First-principles data

compound, system, functional, remark, result
Sn_Ge or Sn_Si substitutional defect at the PtSi(110)/Si0.5Ge0.5(111) interface, areal density 1.25 × 10¹⁴ cm⁻², hybrid DFT (HSE06), the Fermi level reaches a band edge; an idealized interface; the same calculation in r2SCAN failed its lab check, "electron Schottky barrier height shift, doped minus undoped -0.01 eV"
HfO2(11-1) (P2_1/c) on RbHgF3(100) (Pm-3m), -, r²SCAN+rVV10, -, separation work 1.48 J/m2; d_min (film–substrate) 2.11 Å; interface dipole Δ 1.54 eV
PdHg(110) (P4/mmm) on NbTe4(100) (P4/mcc), -, r²SCAN+rVV10, -, separation work 1.00 J/m2; d_min (film–substrate) 2.70 Å; work function difference (PdHg minus NbTe4) -0.42 eV
TiN(100) (Fm-3m) on CoCr2O4(100) (Fd-3m), -, r²SCAN+rVV10, -, d_min (film–substrate) 1.83 Å; interface dipole Δ -3.03 eV
In(101) (I4/mmm) on TiAl(101) (P4/mmm), -, r²SCAN+rVV10, -, separation work 2.09 J/m2; d_min (film–substrate) 2.73 Å; work function difference (In minus TiAl) -0.42 eV
IrO2 on an AlN(0001) substrate, -, r²SCAN with HSE06 band edges, this method failed its lab check, electron injection barrier 3.68 eV; hole injection barrier 1.93 eV
MoTe2(001) (P2_1/m)/BeF2(10-11) (P3_121), -, r²SCAN+rVV10 with HSE06 band edges, this method failed a lab check: a barrier's change between two metals on one substrate, electron injection barrier 3.48 eV; hole injection barrier 7.58 eV
Nb3Te4(10-10) (P6_3/m) on Th(100) (Fm-3m), -, r²SCAN+rVV10, -, separation work 2.07 J/m2; d_min (film–substrate) 3.20 Å; work function difference (Nb3Te4 minus Th) 0.07 eV